Calculated properties

compound	symmetry	case	functional	remark	E_vac − E_CBM [eV]
Mo3WS4Se4	R3m	sheet, 2 layers	DFT-r2SCAN	doubtful	3.75